Simulation summary

Calculations on Hf on Mg's site in MgO in Fm-3m (charge +1, 1 unpaired electron) with DFT-r2SCAN yield an on-site force constant of Hf (softest direction) of 24.1 eV/Å², an on-site force constant of Hf (intermediate direction) of 25.8 eV/Å² and an on-site force constant of Hf (stiffest direction) of 25.8 eV/Å².